Computed values

| compound | method | remark | result |
|---|---|---|---|
| Pt₃Sr electrode on amorphous SiO₂ | r2SCAN with HSE06 band edges | a learned potential made the glass; doubtful | Schottky barrier height for holes 5.88 eV |
| α-B₆O (01-12) covered by hexagonal Mg (0001), fit 2 | r2SCAN+rVV10 | - | minimum interfacial distance 1.91 Å; potential step due to the interface dipole -0.732 eV |
| cubic PbS (100) covered by hexagonal MoSe₂ (0001) | r2SCAN+rVV10 | - | interface separation energy 0.411 J/m²; minimum interfacial distance 3.60 Å; potential step due to the interface dipole 0.165 eV |
| wolframite-type ZnWO₄ (010)/orthorhombic Cs₂P₃ (001) stack | r2SCAN+rVV10 with HSE06 band edges | - | valence band offset E_v(ZnWO₄) − E_v(Cs₂P₃) -3.92 eV; conduction band offset E_c(ZnWO₄) − E_c(Cs₂P₃) -0.962 eV |
| cubic Ag₂O (100) covered by monoclinic NbSe₃ (001) | r2SCAN+rVV10 | - | minimum interfacial distance 1.90 Å |
| rhombohedral LaAlO₃ (01-12) covered by trigonal CaI₂ (0001) | r2SCAN+rVV10 | - | minimum interfacial distance 3.15 Å |
| P21/c BaO2H2(001) on Fd-3m Ge(111) | r2SCAN+rVV10 | - | interface separation energy 0.809 J/m²; minimum interfacial distance 1.84 Å; potential step due to the interface dipole -1.42 eV |
| film of B2 YbIn (111) on rhombohedral MgB₉N (0001) | r2SCAN+rVV10 with HSE06 band edges | this method failed a lab check: a barrier's change between two metals on one substrate | Schottky barrier height for electrons 0.788 eV; Schottky barrier height for holes 1.57 eV |